First-principles data

InMg₄Sb in R3̄m, No. 166 / rSCAN / density of states N(E) averaged over approximately EF ± 0.4 eV 0.185 states/eV per atom
PbGeCSi in R3m / PBEsol / density of states N(E) averaged over approximately EF ± 0.4 eV 0.096 states/eV per atom
C16 FeZr₂, Cu substitutional on Fe, sublattice concentration 1/8 / r2SCAN+rVV10 / density of states N(E) averaged over approximately EF ± 0.4 eV 0.936 states/eV per atom
fcc NbH₂ / r2SCAN / density of states N(E) averaged over approximately EF ± 0.4 eV 0.343 states/eV per atom
rocksalt TiC / RPBE / density of states N(E) averaged over approximately EF ± 0.4 eV 0.156 states/eV per atom
hexagonal close-packed Li / TPSS / density of states N(E) averaged over approximately EF ± 0.4 eV 0.464 states/eV per atom
NiVSi in F4̄3m, No. 216, neutral vanadium self-interstitial, 24-atom host supercell / WC (remark: doubtful: the average over energy may be far from the value at the Fermi level itself, and can even change the other way) / density of states N(E) averaged over approximately EF ± 0.4 eV 1.046 states/eV per atom
InAl5As6 in P-3m1, Pb substituting for Al (site 2 of 3), 20% Pb / r2SCAN / density of states N(E) averaged over approximately EF ± 0.4 eV 0.307 states/eV per atom
WNb in Pm3̄m, No. 221 / AM05 / density of states N(E) averaged over approximately EF ± 0.4 eV 0.651 states/eV per atom / alloy formation energy referenced to the Im3̄m phases of niobium and tungsten -44.07 meV atom⁻¹
Hf2SSeTe2 in Cm, Cl substituting for S (site 2 of 2), 1 in 4 / PBE+D3(BJ) / density of states N(E) averaged over approximately EF ± 0.4 eV 0.240 states/eV per atom
TiNiSi2 in Pmmm, Ta substituting for Ti, under +1.5% of biaxial strain in the (010) plane ({110} on the underlying tetragonal axes), 25% Ta / PBEsol / density of states N(E) averaged over approximately EF ± 0.4 eV 0.504 states/eV per atom
WTaS₂Se₂ in P3m1, No. 156, neutral vacancy on the Ta sublattice, 24-atom host supercell / rev-vdW-DF2 / density of states N(E) averaged over approximately EF ± 0.4 eV 0.259 states/eV per atom
PbTaSe₂ in P6̄m2, No. 187 / MS2 (remark: doubtful) / density of states N(E) averaged over approximately EF ± 0.4 eV 0.371 states/eV per atom
CrTi₂N₃ in P3̄m1, No. 164 / r2SCAN / density of states N(E) averaged over approximately EF ± 0.4 eV 0.384 states/eV per atom / degree of spin polarisation around EF -3.69 % / maximum spin magnetic moment on a single atom 2.483 μ_B
Ge₂SbGaTe₅ in P3m1, No. 156, As substitutional on Te (next to 3 Ga), x_As = 20% / rev-vdW-DF2 / density of states N(E) averaged over approximately EF ± 0.4 eV 0.396 states/eV per atom
GeSi₂C₂Sn in P3m1, No. 156, Ga substitutional on Ge, x_Ga = 25% / rev-vdW-DF2 / density of states N(E) averaged over approximately EF ± 0.4 eV 0.129 states/eV per atom
hcp Re in P6₃/mmc, No. 194, substitutional Zn atom, sublattice concentration 1/36 / LDA / density of states N(E) averaged over approximately EF ± 0.4 eV 0.844 states/eV per atom
PtBaSb in P6̄m2, No. 187, Fe substitutional on Pt, sublattice concentration 1/8 / WC / density of states N(E) averaged over approximately EF ± 0.4 eV 0.569 states/eV per atom / degree of spin polarisation around EF -13.97 % / M_tot per cell 3.319 μ_B / maximum spin magnetic moment on a single atom 2.941 μ_B
FeMoAs2 in Pmn21 / PBEsol / density of states N(E) averaged over approximately EF ± 0.4 eV 0.720 states/eV per atom / degree of spin polarisation around EF -46.61 % / maximum spin magnetic moment on a single atom 1.921 μ_B
GaIn₂As₂Sb in P3m1, No. 156, Sn substitutional on In (next to 4 As), x_Sn = 12.5% / PBE / density of states N(E) averaged over approximately EF ± 0.4 eV 0.137 states/eV per atom
ordered Ta₀.₅Nb₀.₅P in Imm2, No. 44, As substitutional on P, x_As = 6.25% / PBE / density of states N(E) averaged over approximately EF ± 0.4 eV 0.245 states/eV per atom
Al₂AuInP₄ in Pmm2, No. 25, neutral P-on-Au antisite, 32-atom host supercell / PBEsol / density of states N(E) averaged over approximately EF ± 0.4 eV 0.252 states/eV per atom
PdCo₃Si₄ in R3, No. 146 / LDA / density of states N(E) averaged over approximately EF ± 0.4 eV 0.363 states/eV per atom
Sn₂SiGe₃ in P3m1, No. 156, Ga substitutional on Sn (next to 3 Ge and 1 Si), sublattice concentration 1/8 / rev-vdW-DF2 / density of states N(E) averaged over approximately EF ± 0.4 eV 0.151 states/eV per atom
MoTaN₂ in P6̄m2, No. 187 / revPBE / density of states N(E) averaged over approximately EF ± 0.4 eV 0.429 states/eV per atom
AlTa₂TiC₂ in P3m1, No. 156 / r2SCAN / density of states N(E) averaged over approximately EF ± 0.4 eV 0.324 states/eV per atom
HfZrCN in R3m / PBEsol / density of states N(E) averaged over approximately EF ± 0.4 eV 0.235 states/eV per atom
ordered ZrTe₁.₅Se₀.₅, isolated sheet / PW91 / density of states N(E) averaged over approximately EF ± 0.4 eV 0.256 states/eV per atom
PbPdSr₄ in Pmn2₁, No. 31 / PBE / density of states N(E) averaged over approximately EF ± 0.4 eV 0.597 states/eV per atom
Co₂CuS₄ in Fd3̄m, No. 227, Si substitutional on Co, x_Si = 25% / LDA / density of states N(E) averaged over approximately EF ± 0.4 eV 0.497 states/eV per atom
EuB₆ in Pm3̄m, No. 221 / PBEsol (remark: doubtful) / density of states N(E) averaged over approximately EF ± 0.4 eV 0.343 states/eV per atom / degree of spin polarisation around EF 83.49 %
Hf₂Si₂PI in P4mm, No. 99 / LDA / density of states N(E) averaged over approximately EF ± 0.4 eV 0.259 states/eV per atom